Computed values

formula; symmetry; system; functional; remark; electron effective mass m* [mₑ]
Ba2H3N3Sr4; C2/m, no. 12; +0.5% biaxial strain parallel to (010); PBEsol; -; 0.55
HfNO2Sc; I212121, no. 24; -; LDA; -; 0.59
AgBN4Si4; P-43m, no. 215; -; r2SCAN; -; 0.49
AlB4N5; I-4m2, no. 119; -0.5% biaxial strain parallel to (100); TASK; -; 0.46
CsNaBr2; P4/nmm; -0.75% biaxial strain in the (001) plane; HSE06; -; 0.37
BrClIY; P-1, no. 2; under uniaxial strain of -0.5% in the [010] direction; r2SCAN+D3(BJ); doubtful; 1.29
alpha-N; Pa-3; -; HSE06+D3; doubtful: the pseudopotential, basis or grid may have caused an error; 1.56
CoO2S2Sr2Zn; P3m1, no. 156; -; r2SCAN; -; 2.15